Computed values

Crystal	Symmetry	Theory	Real part of the dielectric function at 633 nm	ε_2 at 633 nm
Y3BiP2	P-3m1	r2SCAN+rVV10	8.0	13
Ni3In4	C2/m	DFT-r2SCAN	-4.7	15
MnPdAu2	I-4m2	DFT-r2SCAN	-1.8	17
Ba11Sb10	Immm	r2SCAN+rVV10	12	11
Ca3Rh2	R-3	DFT-r2SCAN	-1.0	13
ThPtAs	P3m1	DFT-r2SCAN	8.1	20
Ti6CrIr5	Cmmm	DFT-r2SCAN	9.8	36
La4GePS2	P2/m	r2SCAN+rVV10	4.7	5.9
TiVAg	I4/mmm	DFT-r2SCAN	-1.8	23
Ca2Ir2InGe3	Cm	DFT-r2SCAN	-0.66	14
FeNi	Pmma	DFT-r2SCAN	1.7	28
Sr2Pd4AgSb3	P-4m2	DFT-r2SCAN	-3.3	12